Simulation summary

Q: What does rev-vdW-DF2 give for the band of the Si-O stretch of OH bonded to Si (the lower in wavenumber of 2 such; one mode per cell) at the reacting site after the step O-SiMe3* + SiH(NMe2)3 → O-SiH(NMe2)2* + SiMe3(NMe2) (earlier: SiMe3(NMe2) binds at O-H and loses NMe2 as HNMe2) on α-cristobalite SiO2(101) with 4.9 single silanols per nm² (1.6 nm² cell) (remark: not checked against measurements; the product may have lower forms)?
A: The infrared intensity I_⊥ (per cell, field perpendicular to the surface plane) is 32 km/mol.

Q: What does harmonic transition-state theory on rev-vdW-DF2 give for the reaction HCOOH* → CHOH* + O* on Ru(10-15) precovered with 5.9 C2H5 per nm² (1.35 nm² cell) (remark: this method missed its lab check on clean surfaces' barriers; the layer has a lower arrangement that the search missed; the layer rearranges into a higher form than its reference, and a lower one may exist; the search may have missed a lower arrangement of the layer)?
A: The log10 of the reactive uptake coefficient at 300 °C, excluding site blocking by the layer is -9.4.

Q: What does HSE06 give for O-site N in amorphous Ga-Zn mixed oxide ([Ga]:[Zn] = 1:2) (at an O site with original Ga–O bonds of 1.89 and 1.95 Å and Zn–O bonds of 2.09 and 2.15 Å) (remark: a learned potential made the glass; not checked against measurements, and a related check on crystals missed; a single hole may be bound too weakly; one site in one model; may include the glass's own relaxation)?
A: The effective Hubbard correlation energy U of the defect is -0.59 eV.

Task: estimate the r²SCAN ΔSCF on r²SCAN+rVV10 geometries result for a C atom (in C9H24HfN3; bonded to 3 H and N; C-N 1.45 Å) of the adsorbed product of the step N-H* + Hf(NEtMe)4 → N-Hf(NEtMe)3* + HNEtMe on β-Si3N4 (0001) facet functionalized with NH2 at 6.0/nm² and NH at 6.0/nm² (at a coverage of 0.67/nm²) (remark: not checked against measurements; the product may have lower forms).
Answer: carbon 1s core-electron binding-energy shift relative to C bonded to 3 H and N in gaseous Hf(NEtMe)4, averaged over 4 such atoms -1.29 eV, ΔE_IS(C 1s) relative to C bonded to 3 H and N in gaseous Hf(NEtMe)4, averaged over 4 such atoms -0.50 eV and relaxation part of the C 1s core-level binding-energy shift relative to C with 3 H and N neighbors in isolated gas-phase tetrakis(ethylmethylamino)hafnium, averaged over 4 such atoms -0.79 eV

Q: What does r2SCAN give for a N-for-O substitution complexed with an interstitial H atom in monoclinic Ga2O3 (O site with 3 Ga ligands, mean bond length 1.91 Å, net spin moment 1 μB when the charge is +3 and 0 μB when it is +2, metastable geometry at charge +2) (remark: the pair isn't bound at some charges; from an extrapolated curve; such values missed their lab check)?
A: The Franck–Condon energy E_FC in final charge state +3, from the ground-state geometry of initial charge state +2 is 1.65 eV and the Huang–Rhys factor in charge state +3, starting from the geometry of charge state +2 is 49.

Task: estimate the HSE06 (partly with r²SCAN force constants) + T-matrix and Boltzmann transport result for a Pt-for-Al substitution in α-Al2O3 (defect charge -3, Pt in a relaxed off-site position, scattering by free carriers excluded, 1e20 defects per cm³) (remark: the same calculation in r2SCAN missed its lab check on dopants that give free carriers; the defect's scattering is probably a little low; may not be converged in the phonon mesh).
Answer: phonon thermal conductivity normal to the c-axis at 300 K 19.0 W/(m K) and lattice thermal conductivity along the c axis at 300 K 19.9 W/(m K)

Q: What does LAK with a full core hole on r²SCAN geometries give for an O atom (neighbours In at 2.09 Å (which has 3 O), In at 2.20 Å (5 O), In at 2.30 Å (6 O); 3.23 Å from the defect) at an O vacancy (charge 0; the missing O was bonded to 3 In and 1 Ga; nearest metals In at 1.5 Å, In at 2.1 Å, In at 2.4 Å, Ga at 2.8 Å and In at 3.7 Å) in amorphous InGaZnO4 (cooled at 270 K/ps) (remark: such values missed their lab check; a learned potential made the glass)?
A: The shift in the O K-edge absorption threshold with respect to the same atom without the defect is -0.43 eV and the shift in the center of gravity of the O K-edge absorption relative to the same atom without the defect is -0.39 eV.

Q: What does RPBE//r²SCAN+rVV10 give for the etch step (*Si)(*SiH)2Si(OCH3) + HF(g) → (*Si)(*SiH)SiF(OCH3) + *SiH2 (HF breaking the Si-Si chain bond) on Si(110), with one H on each top Si atom (1.25 nm² cell) (remark: not checked against measurements)?
A: The adsorption energy E_ads before reaction (negative = exothermic) is -0.04 eV and the reaction energy from separated reactants to product is 0.44 eV.

Task: estimate the r2SCAN result for an O atom (neighbours Ga at 1.77 Å (which has 4 O), Zn at 1.92 Å (4 O), Zn at 2.11 Å (4 O); 2.22 Å from the defect) at an O vacancy holding one H (charge +1; as H on metal; the missing O was bonded to 2 Ga and 2 Zn; nearest metals Zn at 1.8 Å, Ga at 1.9 Å, Ga at 2.4 Å, Zn at 2.4 Å and Ga at 3.5 Å) in amorphous In-Ga-Zn oxide (In:Ga:Zn = 1:3:6) (remark: such values missed their lab check; a learned potential made the glass).
Answer: ¹⁷O QCC (C_Q) -4.18 MHz and quadrupolar asymmetry 0.79

Task: estimate the PBEsol on HSE06 geometries result for an O-for-As substitution complexed with a Te-for-As substitution in cubic GaAs (charge +1, spin 1/2, about C1 symmetry, nucleus: Te with 4 Ga at 2.67 to 2.74 Å, part of the defect, 4.58 Å from the atom with the most spin) (remark: this charge is never the stable one).
Answer: Voronoi atomic spin population ρ 0.012 electrons

Task: estimate the r²SCAN+rVV10 result for the reaction Nb-O + H2S → Nb-SH + H-O of one molecule with one Nb-O bond in amorphous Nb2O5 (at one 2.01 Å bond picked as typical, with the attacked Nb bonded to 5 O, and the leaving O to 2 Nb at an angle of 141° to the bond, in the product) (remark: a learned potential made the glass; the attacked bond doesn't fully break).
Answer: Nb–O distance for the scissile bond (attacked to departing atom) 2.25 Å, Nb···S separation of the attacked centre and the guest molecule's S 2.40 Å, distance d(S–H) between the molecule's S and the H being transferred 4.16 Å and O···H distance (leaving atom to transferred atom) 0.97 Å

Q: What does r²SCAN molecular dynamics give for a knocked-on gallium atom in GaN [P63mc] (WZ, PKA coordinated by 4 N, 192 atoms, 0 K, [0.91 -0.22 -0.69 -1] recoil, 48° to a PKA→bonded neighbor vector, impact parameter b = 0.9 Å for N 4.5 Å downrange, single run, E_PKA = 29.7 eV)?
A: The potential energy increase ΔU with respect to the ideal lattice after 652.6 fs is 15.46 eV.

Task: estimate the r²SCAN on r²SCAN+rVV10 geometries result for a Si atom (bonded to F and 3 C) of intact adsorbed SiMe3F on amorphous HfO2 with 6.7 OH per nm² (coverage 0.84 per nm²) (remark: one small patch, and a learned potential made the glass).
Answer: ground-state partial charge on Si from Bader analysis 2.91 e, q_Bader(Si) with the core hole (hole charge included) 2.11 e and screening electrons gained by the adsorbate with the core hole (Bader count, which overstates charge transfer) 0.08

Q: What does DD-r²SCAN + one-dimensional multiphonon theory with HSE06 coupling give for a Co-for-Sn substitution in cassiterite (SnO2) (net spin moment: 3 μB for charge 0, 4 μB for charge -1, metastable defect configuration for charge 0) (remark: from an extrapolated curve; other routes probably dominate; such values missed their lab check badly, and real capture can be far faster)?
A: The direct nonradiative multiphonon hole capture cross section at T = 300 K, initial charge state -1 is 4.4e-18 cm².

Q: What does B2GP-PLYP-D3(BJ)//ωB97X-D3(BJ) give for the gas-phase dissociation S(OiPr)2 → S(OiPr) + OiPr (remark: not checked against measurements)?
A: The dissociation energy at 0 K is 2.72 eV.

Q: What does detailed balance with unit sticking on rev-vdW-DF2 give for Cu(acac)2 adsorbed on Al-terminated θ-CuAl2(001) (acac: acetylacetonate) (remark: this method missed its lab check on binding energies; the surface itself rearranges)?
A: The log10(k_des/s⁻¹) at 200 °C is -29.0, the log10(k_des/s⁻¹) at 300 °C is -20.4 and the log10(k_des/s⁻¹) at 400 °C is -14.5.

Task: estimate the ωB97M-V//ωB97X-D3(BJ) result for the gas-phase dissociative ionization e⁻ + BH(NMe2) → BH + NMe2⁺ (rearranged) + 2 e⁻ (remark: not checked against measurements).
Answer: thermochemical threshold at 0 K 10.33 eV

Q: What does HSE06-D3(BJ)//r²SCAN+rVV10 give for the reaction Si2Cl6 → SiCl3* + SiCl3* (dissociative adsorption; SiCl3 = trichlorosilyl) on bare anatase TiO2(101) (1.16 nm² cell) (remark: r2SCAN+rVV10 missed its lab check on barriers)?
A: The activation energy from the adsorbed state is 1.25 eV, the energy of the transition state with respect to the infinitely separated reactants is 0.14 eV, the barrier ΔE‡ to the back reaction is 1.49 eV and the overall reaction barrier, taken as the largest uphill energy difference from any earlier to any later state is 1.25 eV.

Q: What does PBE0-D3(BJ)//ωB97X-D3(BJ) give for the gas-phase protolysis Pt(CH3)2(cod) + PH3 → Pt(CH3)(PH2)(cod) + CH4 (cod: 1,5-cyclooctadiene) (remark: the same calculation in ωB97M-V missed its lab check on transition metals' reaction enthalpies)?
A: The ΔH_r(T = 298 K) is -93.2 kJ/mol.

Task: estimate the ωB97M(2) with measured sublimation enthalpies and rev-vdW-DF2's formation energy of the solid result for the reaction 5 MoCl4(g) + 29/3 SiH3N(CH3)2(g) → Mo5Si3(s) + 20/3 SiHCl3(g) + 29/3 CH3NCH2(g) + 16 H2(g) (remark: the same calculation in ωB97M-V missed its lab check).
Answer: change in enthalpy on reaction, ΔH, at 298 K -7.63 eV

Q: What does r2SCAN give for Cl on O's site in amorphous Ga-Zn oxide (Ga:Zn = 1:1) (charge +1, as a chloride ion, with Cl bonded to Ga at 2.23 Å, Ga at 2.37 Å) (remark: a learned potential made the glass)?
A: The largest harmonic vibrational wavenumber with only the defect atoms free to move is 299 cm-1 and the Bader effective charge of that Cl is -0.58 e.

Q: What does transition-state theory on r²SCAN+rVV10 give for the ligand transfer F* + GaCl3 → Cl* + GaFCl2, which hands Cl to a top Hf atom (originally bonded to 6 F) on HfF4(100) (1.52 nm² cell) (remark: this method missed its lab check on barriers; a higher saddle may lie on the way; the products lie above the transition state)?
A: The log10 k (k in s⁻¹) at 150 °C, starting from the adsorbed state is 6.8, the log10 k (k in s⁻¹) at 250 °C, starting from the adsorbed state is 7.8 and the log10 k (k in s⁻¹) at 350 °C, starting from the adsorbed state is 8.5.

Q: What does r2SCAN give for Br on P's site in zinc-blende BP [F-43m]?
A: The net atomic charge of Br from Bader analysis, defect charge state +2 is -0.39 e, the net atomic charge of Br from Bader analysis, defect charge state +1 is -0.32 e and the net atomic charge of Br from Bader analysis, defect charge state 0 is -0.30 e.

Task: estimate the r2SCAN result for a Zn atom (with a share of the trapped electrons; neighbours O at 1.98, 1.99 and 2.14 Å; nearest metal Ga at 2.44 Å; 3.31 Å from the defect) at interstitial H (charge -1; as a hydroxyl; nearest metals Ga at 2.4 Å, Zn at 2.7 Å, Ga at 2.7 Å, Ga at 3.0 Å and Zn at 3.1 Å) in gallium zinc oxide (amorphous, 2 Ga per 1 Zn) (remark: such values missed their lab check; a learned potential made the glass; metals trap two of the electrons).
Answer: ⁶⁷Zn quadrupolar coupling constant C_Q 19.5 MHz and quadrupolar asymmetry 0.30